Calculated properties

According to HSE06, an O atom (bonded to 3 Al at 1.79 to 1.91 Å; 2.5 Å from the defect's centre; 2.8 Å into the amorphous Al2O3 from the interface) at an O vacancy (charge 0; 3.1 Å into the amorphous Al2O3 from the interface) in a stack of amorphous HfO2 on amorphous Al2O3 (remark: one small model of the interface) has an oxygen partial atomic charge (IAO scheme, ground state) of -0.89 e.
According to HSE06, an O atom (bonded to 1 H at 0.96 Å and 3 Zr at 2.24 to 2.50 Å; bonded to the added H; 1.8 Å into the amorphous ZrO2 from the interface) at interstitial H (charge +1; 0.9 Å into the amorphous ZrO2 from the interface) in a stack of amorphous ZrO2 on amorphous SiO2 (remark: one small model of the interface; includes a wider rearrangement of the stack) has an oxygen partial atomic charge (IAO scheme, ground state) of -0.82 e.
According to HSE06, an O atom (bonded to 4 Hf at 2.11 to 2.36 Å; 2.7 Å from the defect's centre; 3.4 Å into the amorphous HfO2 from the interface) at an O vacancy (charge +2; 1.9 Å into the amorphous HfO2 from the interface) in a stack of amorphous HfO2 film on amorphous InGaZnO4 (remark: one small model of the interface; includes a wider rearrangement of the stack; atoms move off their sites; the defect has rebonded away from its first site) has an oxygen partial atomic charge (IAO scheme, ground state) of -0.80 e.
According to HSE06, an O atom (bonded to 3 La at 2.29 to 2.57 Å; 2.2 Å from the defect's centre; 5.2 Å into the amorphous La2O3 from the interface) at an O vacancy (charge +2; 3.5 Å into the amorphous La2O3 from the interface) in a stack of amorphous La2O3 film on amorphous HfO2 (remark: one small model of the interface; includes a wider rearrangement of the stack) has an oxygen partial atomic charge (IAO scheme, ground state) of -0.77 e.